compound & symmetry & system & theory & remark & result \\
\hline
Ga7AlAs8 & F-43m & Cr on Ga's site, an ordered alloy, on the 4a site with 4 As neighbours at a mean 2.46 Å & r2SCAN with HSE06 band edges & this method missed its lab check on levels & zero-phonon line energy E_ZPL for capture of a hole by the defect with charge -1 0.88 eV; structural relaxation energy after a defect of charge -1 captures a hole 0.09 eV; emission linewidth at 300 K for hole capture by the -1 charge state 0.16 eV \\
hexagonal germanium dioxide & - & P replacing O, atoms exchanged with reservoirs of the pure elements & r2SCAN with HSE06 band edges & an unsure finite-size correction; not checked against measurements & favored charge state for the Fermi level at the gap center 3 e \\
cubic AlSc & No. 221 & diffusion of interstitial S, H2S and H2 partial pressures of 1 bar each, dilute-solution approximation, compound formation neglected & r2SCAN+rVV10 + harmonic transition-state theory on rescaled r2SCAN geometries and vibrations & not checked against measurements; the whole cell distorts at a saddle, so it may depend much on the cell's size; beyond the dilute limit, so only a formal value & log₁₀[Φ/(atoms m⁻¹ s⁻¹)] at 100 °C 10.8; log₁₀[Φ/(atoms m⁻¹ s⁻¹)] at 400 °C 14.9; log₁₀[Φ/(atoms m⁻¹ s⁻¹)] at 800 °C 17.0 \\
gallium nitride & - & S replacing N next to Li replacing Ga, charge 0, spin 1/2, about Cs symmetry, nucleus: Li with 3 N at 1.91 to 2.23 Å and 1 S at 2.25 Å, part of the defect, 2.23 Å from the atom with the most spin & r2SCAN on HSE06 geometries & - & ⁷Li Fermi contact coupling A_iso -3.93 MHz; anisotropic ⁷Li hyperfine constant b (A∥ = a + 2b) 3.02 MHz; ⁷Li quadrupolar coupling constant C_Q 0.41 MHz; N↑ − N↓ in the atom's Voronoi cell 0.023 electrons \\
amorphous Al2O3 with 7.2 OH per nm² & - & F atom (in F5W; bonded to W; accepting 2 H bonds from O; one of 4 alike) of the adsorbed product of the step O-H* + WF6 → O-WF5* + HF, coverage 0.90 per nm² & r2SCAN ΔSCF on r2SCAN+rVV10 geometries & not checked against measurements; one small patch, and a learned potential made the glass; the surface is metastable, as it has a lower form; the product may have lower forms & E_B(F 1s) − E_B(F 1s, F bonded to W in WF6 gas) -2.43 eV; F 1s binding-energy shift excluding final-state relaxation, relative to F bound to W in gaseous WF6 -1.57 eV; screening contribution to the F 1s binding energy shift with respect to F bound to W in gaseous WF6 -0.86 eV \\
single-layer NbOCl2 with the NbOI2-type structure & - & +4% uniaxial strain along the halogen-bridged axis, other axis clamped, relaxed from a polar start & PBEsol & the same calculation in r2SCAN+rVV10 missed its lab check & metal polar displacement along the M–O chain axis 0.112 Å \\
reaction Al(CH3CH(CH2)CH3)2(hfac)* → Al(CH3CH(CH2)CH3)(hfac)* + CH3CH(CH2)CH3* on Al/Cu-terminated θ-CuAl2(101) & - & hfac: hexafluoroacetylacetonate & r2SCAN+rVV10//rev-vdW-DF2 & the same calculation in rev-vdW-DF2 missed its lab check; the barrier may be far too high, as the top wasn't joined to the reactant; no saddle, as the path falls straight to the products; further bonds break past the saddle & maximum energy along the proposed reaction path, relative to the gas-phase reactant -1.81 eV \\
amorphous InGaZnO4 with 6.9 OH per nm² & - & band of the bend of OH bonded to Ga (mixed with the bend of OH bonded to two Zn; one mode per cell) at the reacting site before the step O-SiH3* + H2O → O-SiH2(OH)* + H2 (earlier: SiH3(NiPr2) binds at O-H and loses NiPr2 as HNiPr2), 1.2 nm² cell & r2SCAN+rVV10 & one small patch, and a learned potential made the glass & band composition (share of the assigned motion) 60 % \\